Calculated properties

Ge$_{4}$Se$_{3}$S in P$\bar{1}$, Au$_{i}$, alloy with an ordered atomic arrangement by r2SCAN+rVV10 → nearest-neighbor Au-Ge distance (charge state +1) 2.37 Å